Relaxed structures from a DFT study of O on As's site at the As core of the 30° Shockley partial in BAs (F-43m)

They can include metastable forms and reference structures, such as a clean host or a free molecule. Learned potentials proposed many of the starting structures, and made any amorphous part.

The defect in the dipole's cell (As287B288O, charge -2), relaxed in r2SCAN:
576
Lattice="18.0959 -16.6167 0.8433 17.1672 16.6167 -0.6945 0 0 13.5337" pbc="T T T"
As 10.55 7.942 -0.269
B 12.523 8.632 -0.173
B 24.259 8.666 -0.209
As 12.544 10.718 -0.151
B 14.555 3.094 -0.055
As 14.512 5.167 -0.117
As 20.394 5.184 -0.096
B 16.472 5.863 -0.095
B 22.333 5.888 -0.139
As 16.46 7.936 -0.108
As 22.32 7.954 -0.148
B 18.418 8.628 -0.103
As 18.432 10.7 -0.079
B 14.522 11.398 -0.088
B 20.388 11.393 -0.1
As 18.5 2.414 -0.022
B 20.437 3.114 -0.05
As 14.574 13.474 -0.019
As 20.428 13.462 -0.049
B 16.551 14.167 0.006
As 16.653 -0.354 0.094
B 12.703 0.322 0.115
B 18.585 0.341 0.068
As 14.816 -3.12 0.206
B 10.925 -2.453 0.248
B 22.654 -2.406 0.223
As 10.743 -0.402 0.177
As 24.711 -5.856 0.379
B 9.015 -5.178 0.429
As 8.997 -3.091 0.411
As 26.686 -3.016 0.419
As 7.09 -5.897 0.501
B 26.682 -5.13 0.469
B 5.213 -2.477 0.586
As 5.438 -0.412 0.72
B 28.708 -2.372 0.771
B 3.486 0.328 0.831
As 34.782 -0.356 0.975
B 32.865 0.354 1.02
As 3.589 2.413 1.007
B 5.596 3.054 1.087
As 28.855 -0.291 1.152
As 5.618 5.153 1.166
B 29.114 3.191 1.295
As 29.138 5.242 1.324
B 7.59 5.846 1.319
B 25.248 5.926 1.442
B 9.566 8.658 1.387
As 9.536 2.262 1.501
As 27.179 2.528 1.485
As 11.526 5.126 1.492
As 23.318 5.203 1.538
As 13.502 7.929 1.535
As 25.236 7.978 1.45
As 21.428 2.425 1.642
B 11.547 3.017 1.565
B 23.354 3.135 1.579
As 17.463 5.176 1.605
B 13.504 5.84 1.553
B 19.413 5.873 1.595
As 19.399 7.945 1.584
B 15.473 8.622 1.578
B 21.351 8.646 1.556
As 15.492 10.702 1.604
As 21.361 10.72 1.576
B 17.46 11.393 1.622
As 25.395 -0.291 1.749
B 21.526 0.352 1.727
As 15.56 2.408 1.658
B 17.508 3.104 1.656
As 17.51 13.468 1.682
B 19.477 14.16 1.672
B 17.76 -13.476 1.847
As 13.711 -0.362 1.802
As 19.593 -0.349 1.76
B 15.652 0.338 1.769
As 15.799 -14.172 1.855
As 17.804 -11.405 1.909
B 19.769 -10.719 1.928
As 15.851 -5.876 1.94
B 17.798 -5.186 1.927
As 17.75 -3.115 1.877
B 13.823 -2.431 1.891
B 19.695 -2.422 1.872
B 9.516 0.123 1.873
B 13.915 -10.694 1.96
As 13.92 -8.631 1.98
As 19.785 -8.643 1.953
B 21.75 -7.957 1.996
B 15.868 -7.944 1.95
As 21.741 -5.876 1.976
B 11.938 -5.192 1.994
B 23.702 -5.173 2.036
As 11.893 -3.127 1.953
As 23.666 -3.093 1.964
B 25.619 -2.355 2.02
As 25.697 -8.668 2.137
B 10.013 -7.945 2.074
As 9.997 -5.881 2.082
B 8.059 -2.216 2.138
O 8.067 -0.606 2.141
As 27.677 -5.857 2.205
B 6.151 -5.196 2.219
B 27.165 0.575 2.17
As 6.159 -3.113 2.262
B 29.663 -5.192 2.372
As 29.706 -3.111 2.446
B 6.647 0.13 2.397
B 31.711 -2.439 2.523
As 2.443 -0.365 2.483
B 0.505 0.345 2.536
As 31.907 -0.353 2.693
B 30.03 0.353 2.773
As 6.63 2.296 2.772
As 30.083 2.457 2.925
B 28.164 5.939 3.034
B 8.584 3.035 3.108
B 26.205 3.294 3.136
As 8.582 5.133 3.058
As 26.204 5.3 3.13
As 10.552 7.946 3.113
B 10.549 5.847 3.15
B 22.338 5.883 3.241
As 22.321 7.948 3.234
B 12.523 8.635 3.212
B 24.264 8.645 3.171
As 12.542 10.722 3.234
As 12.587 2.383 3.3
As 24.321 2.464 3.274
B 14.549 3.091 3.322
B 20.442 3.111 3.331
As 14.509 5.165 3.265
As 20.397 5.181 3.285
B 16.469 5.861 3.286
As 16.458 7.934 3.273
B 18.416 8.628 3.279
As 18.43 10.7 3.302
B 14.52 11.4 3.298
B 20.385 11.394 3.287
As 20.422 13.463 3.344
B 18.6 0.342 3.444
B 24.358 0.373 3.387
As 18.505 2.414 3.357
As 14.569 13.477 3.368
B 16.547 14.168 3.392
As 18.722 -14.181 3.521
B 20.703 -13.492 3.545
As 16.661 -0.353 3.465
As 22.473 -0.335 3.455
B 12.67 0.32 3.459
B 14.852 -13.462 3.573
As 14.883 -11.394 3.629
As 20.746 -11.417 3.616
B 16.835 -10.708 3.611
As 16.846 -8.637 3.636
B 18.801 -7.95 3.64
As 18.787 -5.878 3.627
B 14.866 -5.187 3.63
B 20.742 -5.188 3.647
As 14.817 -3.119 3.583
As 20.694 -3.115 3.589
B 16.755 -2.424 3.555
B 22.64 -2.406 3.61
As 10.713 -0.412 3.551
B 22.724 -10.743 3.679
As 22.741 -8.653 3.701
As 10.997 -8.627 3.742
B 12.942 -7.94 3.682
As 12.924 -5.879 3.674
B 10.916 -2.46 3.665
B 24.711 -7.956 3.795
As 24.713 -5.858 3.761
B 9.012 -5.186 3.781
B 26.689 -5.138 3.849
As 8.986 -3.098 3.796
As 26.701 -3.031 3.796
As 7.091 -5.911 3.885
B 5.203 -2.47 4.005
B 27.227 0.569 3.994
B 28.735 -2.389 4.132
As 5.417 -0.398 4.097
B 3.462 0.334 4.161
As 34.771 -0.355 4.369
As 28.986 -0.314 4.412
B 32.842 0.352 4.423
As 3.582 2.414 4.378
B 5.588 3.059 4.452
As 5.615 5.158 4.528
B 29.133 3.2 4.641
As 27.211 2.519 4.713
As 29.144 5.246 4.692
B 7.588 5.848 4.701
B 9.565 8.659 4.772
As 9.621 2.345 4.896
As 11.553 5.159 4.878
As 23.315 5.203 4.929
B 13.519 5.859 4.937
B 25.246 5.926 4.853
As 13.512 7.939 4.918
As 25.236 7.975 4.853
B 21.338 8.625 4.938
As 25.52 -0.277 5.008
As 15.56 2.407 5.035
As 21.424 2.424 5.033
B 11.585 3.077 4.953
B 17.507 3.102 5.035
B 23.349 3.135 4.97
As 17.461 5.173 4.986
B 19.409 5.866 4.976
As 19.391 7.933 4.966
B 15.478 8.627 4.961
As 15.496 10.703 4.986
As 21.341 10.687 4.962
B 17.46 11.393 5.004
B 15.656 0.336 5.133
B 21.508 0.351 5.132
As 17.506 13.467 5.065
B 19.466 14.163 5.057
As 15.793 -14.173 5.242
B 17.757 -13.477 5.23
As 13.718 -0.366 5.162
As 19.583 -0.35 5.158
As 17.803 -11.405 5.291
B 13.919 -10.691 5.337
B 19.768 -10.718 5.308
As 19.785 -8.641 5.335
B 15.869 -7.943 5.331
As 15.851 -5.877 5.321
B 17.798 -5.187 5.309
As 11.909 -3.142 5.339
As 17.749 -3.116 5.259
As 23.679 -3.081 5.342
B 13.833 -2.435 5.271
B 19.692 -2.422 5.257
B 9.772 0.29 5.262
As 13.921 -8.63 5.36
B 10.017 -7.956 5.449
B 21.751 -7.955 5.376
As 10.005 -5.898 5.449
As 21.744 -5.872 5.358
B 11.945 -5.204 5.376
B 23.709 -5.167 5.416
B 25.644 -2.343 5.382
As 25.696 -8.667 5.521
As 27.674 -5.854 5.591
B 6.114 -5.248 5.607
B 8.045 -2.527 5.567
As 6.126 -3.2 5.658
B 29.657 -5.187 5.761
As 29.694 -3.1 5.841
B 31.692 -2.431 5.913
As 2.437 -0.362 5.851
B 0.513 0.347 5.905
B 6.256 0.322 5.864
As 8.054 -0.544 6.012
As 31.812 -0.338 6.102
B 29.86 0.389 6.192
As 6.539 2.38 6.174
As 30.033 2.472 6.314
As 8.575 5.133 6.443
B 28.173 5.916 6.412
B 8.57 3.028 6.488
B 26.266 3.121 6.507
As 26.239 5.206 6.505
B 10.55 5.851 6.534
As 10.551 7.947 6.497
As 24.343 2.445 6.65
As 14.519 5.174 6.649
B 22.331 5.88 6.626
As 22.315 7.941 6.618
B 12.526 8.635 6.594
B 24.256 8.645 6.557
As 12.544 10.72 6.615
B 24.506 0.384 6.736
As 12.62 2.395 6.686
As 18.499 2.412 6.74
B 14.569 3.102 6.708
B 20.435 3.111 6.715
As 20.391 5.179 6.669
B 16.475 5.865 6.671
As 16.46 7.937 6.658
B 18.416 8.625 6.663
As 18.424 10.697 6.688
B 14.521 11.399 6.677
B 20.376 11.385 6.671
As 14.571 13.475 6.746
As 20.406 13.456 6.728
As 16.655 -0.355 6.845
As 22.551 -0.336 6.816
B 18.585 0.34 6.825
B 16.545 14.168 6.77
As 18.722 -14.18 6.9
B 20.698 -13.488 6.923
B 16.757 -2.426 6.938
As 10.875 -0.385 6.939
B 12.781 0.325 6.861
B 14.829 -13.468 6.958
As 14.874 -11.396 7.013
As 20.744 -11.414 6.996
B 16.83 -10.71 6.994
As 16.843 -8.638 7.018
B 18.8 -7.95 7.022
As 18.787 -5.876 7.009
B 14.868 -5.192 7.012
B 20.744 -5.186 7.029
As 14.824 -3.123 6.965
As 20.7 -3.11 6.97
B 10.934 -2.467 7.039
B 22.653 -2.406 6.989
B 22.722 -10.742 7.056
As 22.74 -8.652 7.08
As 10.998 -8.646 7.122
B 12.944 -7.952 7.065
As 12.928 -5.891 7.057
As 24.711 -5.855 7.145
B 24.71 -7.954 7.178
B 9.049 -5.282 7.182
B 26.683 -5.13 7.235
As 9.039 -3.255 7.183
As 26.687 -3.015 7.185
As 7.091 -5.928 7.27
B 5.18 -2.47 7.38
B 28.709 -2.371 7.537
As 5.233 -0.369 7.507
B 3.346 0.346 7.59
As 34.777 -0.355 7.729
B 32.862 0.355 7.778
As 3.55 2.428 7.773
B 5.554 3.108 7.849
As 28.859 -0.29 7.919
As 5.598 5.184 7.925
B 29.114 3.193 8.062
As 29.137 5.245 8.091
B 7.583 5.853 8.086
B 25.248 5.915 8.208
As 25.24 7.962 8.216
B 9.566 8.661 8.155
As 9.642 2.355 8.271
As 27.179 2.529 8.252
B 11.603 3.085 8.333
B 23.353 3.13 8.346
As 11.559 5.165 8.26
As 23.316 5.197 8.305
B 13.524 5.865 8.321
As 13.513 7.943 8.302
B 15.478 8.63 8.345
B 21.338 8.622 8.322
As 21.34 10.683 8.343
As 15.571 2.409 8.424
As 21.426 2.422 8.408
B 17.513 3.104 8.422
As 17.464 5.174 8.372
B 19.411 5.866 8.362
As 19.392 7.933 8.351
As 15.492 10.706 8.371
B 17.455 11.393 8.389
B 19.451 14.162 8.442
As 19.588 -0.351 8.526
As 25.396 -0.291 8.516
B 15.688 0.337 8.531
B 21.522 0.35 8.493
As 17.496 13.467 8.451
As 15.796 -14.171 8.618
B 17.755 -13.475 8.609
As 17.751 -3.116 8.643
B 19.695 -2.423 8.638
As 13.771 -0.365 8.562
B 9.89 0.309 8.62
As 17.802 -11.404 8.673
B 13.916 -10.695 8.727
B 19.766 -10.717 8.69
As 13.92 -8.634 8.747
As 19.783 -8.641 8.718
B 15.868 -7.945 8.716
As 15.851 -5.877 8.706
As 21.74 -5.876 8.741
B 17.798 -5.187 8.694
As 11.924 -3.147 8.717
As 23.666 -3.092 8.731
B 13.848 -2.437 8.655
B 10.029 -7.987 8.839
B 21.748 -7.957 8.759
As 10.026 -5.948 8.844
B 11.953 -5.215 8.759
B 23.701 -5.173 8.802
B 25.619 -2.355 8.786
As 25.695 -8.664 8.905
B 8.067 -2.592 8.889
As 8.072 -0.566 8.877
B 27.167 0.575 8.937
As 27.677 -5.855 8.972
B 6.115 -5.253 8.985
As 6.124 -3.202 9.027
B 29.664 -5.191 9.139
As 29.706 -3.11 9.214
B 6.264 0.322 9.19
B 31.711 -2.438 9.291
As 2.372 -0.36 9.261
B 0.461 0.348 9.31
As 31.913 -0.352 9.461
B 30.033 0.354 9.541
As 6.545 2.382 9.537
As 30.083 2.459 9.693
As 8.576 5.133 9.823
B 28.165 5.936 9.809
B 8.579 3.025 9.864
B 26.205 3.293 9.905
As 26.204 5.299 9.9
B 10.552 5.851 9.916
As 10.551 7.949 9.881
B 24.264 8.627 9.937
As 24.321 2.463 10.042
As 14.521 5.175 10.033
B 22.337 5.876 10.009
As 16.461 7.938 10.041
As 22.319 7.938 10.001
B 12.525 8.638 9.98
B 18.416 8.627 10.047
As 12.542 10.724 10.003
As 12.625 2.397 10.069
As 18.505 2.412 10.127
B 14.571 3.103 10.092
B 20.442 3.108 10.1
As 20.396 5.178 10.053
B 16.476 5.866 10.054
As 18.426 10.698 10.07
B 14.52 11.401 10.067
B 20.379 11.387 10.05
As 14.567 13.478 10.139
As 20.412 13.457 10.103
As 16.667 -0.354 10.242
As 22.471 -0.335 10.222
B 12.795 0.327 10.236
B 18.603 0.341 10.217
B 24.357 0.372 10.154
B 16.543 14.168 10.164
As 18.705 -14.178 10.29
B 14.853 -13.463 10.341
B 20.681 -13.48 10.315
B 16.762 -2.426 10.325
As 10.899 -0.384 10.31
As 14.883 -11.394 10.398
As 20.736 -11.408 10.384
B 16.835 -10.709 10.379
B 22.714 -10.729 10.448
As 16.845 -8.637 10.404
B 18.801 -7.951 10.408
As 12.93 -5.886 10.446
As 18.786 -5.878 10.395
B 14.87 -5.19 10.4
B 20.741 -5.19 10.415
As 14.827 -3.121 10.354
As 20.693 -3.115 10.357
B 10.943 -2.467 10.406
B 22.64 -2.406 10.377
As 11 -8.633 10.523
As 22.736 -8.645 10.469
B 12.945 -7.946 10.453
As 24.713 -5.856 10.528
B 9.054 -5.284 10.549
As 9.048 -3.254 10.541
B 24.709 -7.954 10.563
As 7.097 -5.937 10.646
B 26.688 -5.137 10.617
As 26.701 -3.03 10.563
B 5.188 -2.469 10.749
B 27.229 0.569 10.762
B 28.736 -2.388 10.899
As 5.264 -0.373 10.867
B 3.368 0.344 10.956
As 3.556 2.426 11.15
As 34.767 -0.355 11.154
As 28.988 -0.314 11.179
B 32.84 0.352 11.202
B 5.559 3.097 11.224
As 5.601 5.177 11.305
B 29.133 3.2 11.412
As 27.212 2.519 11.482
As 29.144 5.246 11.466
B 7.583 5.848 11.468
B 9.565 8.659 11.54
As 9.642 2.35 11.648
As 11.558 5.163 11.642
B 25.247 5.927 11.625
As 25.237 7.977 11.626
B 11.597 3.085 11.714
B 23.349 3.136 11.739
As 23.315 5.203 11.699
B 13.522 5.863 11.704
B 19.41 5.867 11.745
As 13.513 7.941 11.686
As 19.393 7.935 11.734
B 15.48 8.629 11.729
B 21.341 8.627 11.704
As 21.345 10.69 11.722
As 8.065 -0.549 11.796
As 25.52 -0.277 11.775
As 15.564 2.407 11.81
As 21.424 2.425 11.802
B 17.51 3.103 11.807
As 17.462 5.174 11.756
As 15.497 10.704 11.754
B 17.462 11.394 11.773
As 17.51 13.468 11.834
B 19.471 14.163 11.823
As 19.583 -0.35 11.931
B 15.666 0.337 11.926
B 21.508 0.351 11.902
As 15.792 -14.172 12.014
B 17.754 -13.477 12.005
As 17.749 -3.116 12.031
B 13.838 -2.435 12.04
B 19.692 -2.423 12.027
As 13.731 -0.365 11.963
B 9.874 0.298 11.956
As 17.802 -11.405 12.063
B 13.919 -10.691 12.108
B 19.766 -10.717 12.081
As 13.922 -8.63 12.132
As 19.784 -8.641 12.105
B 21.751 -7.955 12.148
B 15.869 -7.943 12.102
As 15.851 -5.876 12.092
As 21.744 -5.873 12.128
B 11.947 -5.203 12.145
B 17.798 -5.187 12.079
As 11.914 -3.14 12.1
As 23.679 -3.081 12.109
B 25.644 -2.343 12.15
B 10.017 -7.953 12.241
As 10.008 -5.895 12.249
B 23.708 -5.167 12.184
B 8.071 -2.53 12.218
As 25.695 -8.667 12.288
As 27.673 -5.854 12.359
B 6.121 -5.244 12.357
As 6.143 -3.195 12.388
B 29.656 -5.187 12.529
B 6.367 0.302 12.548
As 29.693 -3.1 12.61
B 31.692 -2.432 12.683
As 2.447 -0.364 12.655
B 0.522 0.345 12.704
As 31.811 -0.34 12.877
As 6.554 2.365 12.904
B 29.86 0.388 12.963
As 30.033 2.47 13.084
B 8.558 3.013 13.238
As 8.574 5.124 13.205
B 28.172 5.92 13.188
B 26.266 3.123 13.276
As 26.239 5.209 13.276
B 10.545 5.842 13.298
As 24.344 2.446 13.418
B 24.507 0.385 13.503
As 12.598 2.384 13.455
As 22.553 -0.335 13.584
As 18.726 -14.18 13.677
B 14.83 -13.469 13.729
B 20.703 -13.489 13.703
As 20.701 -3.11 13.738
B 16.753 -2.425 13.71
As 14.874 -11.397 13.783
As 20.746 -11.416 13.772
B 16.831 -10.71 13.764
B 22.725 -10.747 13.838
As 16.844 -8.638 13.788
B 12.941 -7.946 13.837
B 18.801 -7.95 13.792
As 12.923 -5.882 13.83
As 18.788 -5.876 13.779
B 14.865 -5.189 13.784
B 20.745 -5.186 13.799
As 22.741 -8.655 13.857
As 10.995 -8.638 13.904
B 24.71 -7.956 13.947
